Simulation summary

* clean (110) surface of RuAl, C atom (bonded to 3 H and Si; one of 2 alike) of intact adsorbed SiMe2Cl2, surface concentration Γ = 1.00 nm⁻²: r2SCAN ΔSCF on r2SCAN+rVV10 geometries (remark: not checked against measurements; at best metastable, as a reacted form is lower; the hole is probably overscreened in this small cell) core-level C 1s binding-energy shift (relative to C bonded to 3 H and Si in gaseous SiMe2Cl2, after adding the adsorbate-free surface's work function) -0.74 eV, final-state (screening) part of the C 1s shift (relative to C bonded to 3 H and Si in gaseous SiMe2Cl2, after adding the adsorbate-free surface's work function) -1.85 eV
* β-Si₃N₄, carbon-on-nitrogen substitution paired with a carbon-on-silicon substitution, charge -3, on the N site with 3 Si at 1.73 to 1.74 Å, atom: C with 1 C at 1.37 Å and 2 Si at 1.81 to 1.82 Å, part of the defect: r2SCAN ΔSCF (remark: such values missed their lab check) C 1s BE shift referenced to the carbon-on-silicon defect with charge 0 -8.24 eV, initial-state component of the C 1s XPS chemical shift, referenced to carbon substituting for silicon in the 0 charge state -7.90 eV, C 1s XPS shift due to final-state effects (referenced to carbon substituting for silicon in the 0 charge state) -0.34 eV
* Mo(110)-(2×1) with 0.5 ML of O in threefold hollow sites, C atom (in C6H15O3Si; bonded to 2 H, O and C; one of 3 alike) of reacted Si(OEt)4 (split into C6H15O3Si (on Mo and O) and C2H5O (on Mo)), surface concentration Γ = 0.89 nm⁻²: RPBE ΔSCF on r2SCAN+rVV10 geometries (remark: not checked against measurements; other products may be lower; the hole is probably overscreened in this small cell) core-level C 1s binding-energy shift (relative to C bonded to 2 H, O and C in gaseous Si(OEt)4, after adding the adsorbate-free surface's work function) -0.23 eV
* bare Si(100), with buckled dimers (p(2×2)), C atom (bonded to 3 H and N; one of 6 alike) of intact adsorbed SiH(NMe2)3, coverage 0.85 per nm²: r2SCAN ΔSCF on r2SCAN+rVV10 geometries (remark: not checked against measurements; at best metastable, as a reacted form is lower) chemical shift ΔE_b of the C 1s core level relative to C with 3 H and one N as bonded neighbours in an isolated HSi(NMe2)3 molecule 1.54 eV, initial-state C 1s binding-energy shift vs. C bound to 3 H and N in gas-phase tris(dimethylamino)silane (TDMAS) 2.65 eV, final-state (screening) part of the C 1s shift (relative to C bonded to 3 H and N in gaseous SiH(NMe2)3) -1.11 eV
* hydroxylated monoclinic HfO2(-111), with 2.3 terminal OH and 2.3 bridging OH per nm², C atom (bonded to N and 3 C; one of 2 alike) of intact adsorbed SiH2(NHtBu)2, coverage 0.76 per nm²: HSE06 ΔSCF on r2SCAN+rVV10 geometries (remark: not checked against measurements) core-level C 1s binding-energy shift (relative to C bonded to N and 3 C in gaseous SiH2(NHtBu)2) -0.68 eV
* amorphous SiO₂ with a surface OH density of 4.1 nm⁻², C atom (in C4H12N, which has no bond to the surface; bonded to 3 H and C; 2.0 Å below the adsorbate-free surface's top heavy atom) of reacted HNEt2 (turned into C4H12N (with H from the slab, with no bond to the surface)), surface concentration Γ = 0.69 nm⁻²: r2SCAN ΔSCF on r2SCAN+rVV10 geometries (remark: not checked against measurements; one small patch, and a learned potential made the glass; the surface is metastable, as it has a lower form; other products may be lower) core-level C 1s binding-energy shift (relative to C bonded to 3 H and C in gaseous HNEt2) -0.16 eV, initial-state part of the C 1s shift (relative to C bonded to 3 H and C in gaseous HNEt2) 0.84 eV, final-state (screening) part of the C 1s shift (relative to C bonded to 3 H and C in gaseous HNEt2) -1.00 eV
* uncovered (0001) face of ruthenium, C atom (bonded to 3 H and Al, and to Ru of the surface; C-Al 2.01 Å, C-surface Ru 2.54 Å; one of 2 alike) of intact adsorbed AlMe3, surface concentration Γ = 0.99 nm⁻²: r2SCAN ΔSCF on r2SCAN+rVV10 geometries (remark: not checked against measurements; at best metastable, as a reacted form is lower) ΔBE(C 1s) vs. C bonded to 3 H and Al in AlMe3(g) (adsorbate-free surface work function added) -0.96 eV, initial-state part of the C 1s shift (relative to C bonded to 3 H and Al in gaseous AlMe3, after adding the adsorbate-free surface's work function) 1.92 eV, final-state (screening) part of the C 1s shift (relative to C bonded to 3 H and Al in gaseous AlMe3, after adding the adsorbate-free surface's work function) -2.88 eV
* bare NiAl(110), C atom (bonded to 3 H and C; one of 2 alike) of intact adsorbed HNEt2, coverage 1.08 per nm²: RPBE ΔSCF on r2SCAN+rVV10 geometries (remark: not checked against measurements; the hole is probably overscreened in this small cell) core-level C 1s binding-energy shift (relative to C bonded to 3 H and C in gaseous HNEt2, after adding the adsorbate-free surface's work function) -0.63 eV
* bare W(110), C atom (in C6H6N; bonded to N and 2 C, and to W of the surface) of the adsorbed product of the step aniline → NHPh* + H* (aniline dissociates at a bond to H), coverage 0.88 per nm²: r2SCAN ΔSCF on r2SCAN+rVV10 geometries (remark: not checked against measurements; the product may have lower forms) core-level C 1s binding-energy shift (relative to C bonded to N and 2 C in gaseous aniline, after adding the adsorbate-free surface's work function) -1.08 eV, initial-state part of the C 1s shift (relative to C bonded to N and 2 C in gaseous aniline, after adding the adsorbate-free surface's work function) 2.03 eV, final-state (screening) part of the C 1s shift (relative to C bonded to N and 2 C in gaseous aniline, after adding the adsorbate-free surface's work function) -3.11 eV
* bare NiSi(010), in the setting Pnma, whose b is the shortest axis, C atom (in C3H9Si; bonded to 3 H and Si; one of 3 alike) of reacted SiMe3Cl (split into C3H9Si (on Si) and Cl (on Si)), coverage 0.89 per nm²: r2SCAN ΔSCF on r2SCAN+rVV10 geometries (remark: not checked against measurements; the thin slab distorts; the surface is metastable, as it has a lower form; other products may be lower) C 1s XPS chemical shift vs. C bonded to 3 H and Si in TMCS vapor with the work function of the adsorbate-free surface added -1.82 eV, initial-state part of the C 1s shift (relative to C bonded to 3 H and Si in gaseous SiMe3Cl, after adding the adsorbate-free surface's work function) 0.18 eV, final-state (screening) part of the C 1s shift (relative to C bonded to 3 H and Si in gaseous SiMe3Cl, after adding the adsorbate-free surface's work function) -2.00 eV
* clean, distorted cubic TaN(100) surface, C atom (in C5H7O; bonded to H and 2 C) of reacted acetylacetone (enol) (split into C5H7O (on Ta) and OH (on Ta)), surface concentration Γ = 0.65 nm⁻²: r2SCAN ΔSCF on r2SCAN+rVV10 geometries (remark: not checked against measurements; the thin slab distorts; the surface is metastable, as it has a lower form; the slab is probably too thin, so it may be 0.4 eV off; other products may be lower) core-level C 1s binding-energy shift (relative to C bonded to H and 2 C in gaseous Hacac, after adding the adsorbate-free surface's work function) -2.94 eV, initial-state part of the C 1s shift (relative to C bonded to H and 2 C in gaseous Hacac, after adding the adsorbate-free surface's work function) -0.07 eV, final-state (screening) part of the C 1s shift (relative to C bonded to H and 2 C in gaseous Hacac, after adding the adsorbate-free surface's work function) -2.87 eV
* cubic diamond (C), substitutional germanium paired with substitutional nitrogen, charge -1, atom: C with 3 C at 1.51 to 1.52 Å and 1 Ge at 1.84 Å, 1.8 Å from the defect: PBEsol ΔSCF on r2SCAN geometries (remark: such values missed their lab check) E_B(C 1s) − E_B(C 1s, perfect crystal) -2.00 eV